Simulation summary

In₂Sc₄CaS₈ (space group Pm) by r2SCAN+rVV10 -> calculated density 3.44 g/cm3, E_coh 5.14 eV per atom
Ga₂NiMn (space group C2/m) by DFT-r2SCAN -> cell volume per atom 13.0 Å^3/atom
Ni₆PbO₇ (space group P4/nmm) by r2SCAN+U -> K_0 76 GPa
Y4Cu2Te3 (space group P-3m1), (01-11) surface by DFT-r2SCAN -> electron work function 2.96 eV
Sc17RuTaMo2O36 (space group P1) by DFT-r2SCAN -> K_0 175 GPa
Pd8InB (space group R-3), (10-11) surface by DFT-r2SCAN -> electron work function 4.46 eV
Ag₂SiSe₃ (space group Imm2), (100) facet by DFT-r2SCAN -> surface formation energy 0.16 J m-2
Pt3In5 (space group P4/nmm) by DFT-r2SCAN -> formation energy from the elements -0.58 eV per atom
VMg₄S₅ (space group I4/m), neutral vanadium vacancy defect (Va_V), under vanadium-rich conditions by r2SCAN+rVV10 -> defect formation energy 2.05 eV
TlPt₃Pd₅SrSi₈ (space group P1) by DFT-r2SCAN -> magnetization M 0.00 μB/atom
Cr₂GeC (chromium germanium carbide) (space group Pmmn), neutral germanium vacancy defect (Vac_Ge) by DFT-r2SCAN -> net magnetic moment of the vacancy supercell relative to the pristine supercell 0.61 μB
Be₂PoTe (space group Pna2₁) by DD-r2SCANH with spin-orbit coupling -> difference between the lowest direct and fundamental band gaps (E_dir − E_g) in DD-r2SCANH 0.03 eV
Li2GaBS4 (space group I-4) by a calculation of effective masses (r2SCAN on HSE06's structure, without spin-orbit coupling) -> m*_DOS,e 0.47 m₀, valence-band DOS effective mass 0.76 m₀, mean hole effective mass m_h* 0.80 m₀, smallest splitting between the lowest and next conduction bands near the conduction band minimum 0.77 eV, effective electron mass m_n* in the direction of lowest mass 0.41 m₀, largest principal value of the conduction-band effective mass tensor 0.51 m₀
ZnBeF₄ (zinc tetrafluoroberyllate) (space group Cmcm) by DFT-HSE06 -> computed direct gap E_g^dir 7.98 eV
Ti4C3N (space group I4/mmm), (100) surface, slab: large by the study of adsorption in BEEF-vdW (on RPBE's structures) -> Bayesian error estimate σ for the adsorption energy of hydrogen (BEEF-vdW) 0.11 eV
TaRuSi (space group Pnma), (013) surface by DFT-r2SCAN -> electron work function 4.48 eV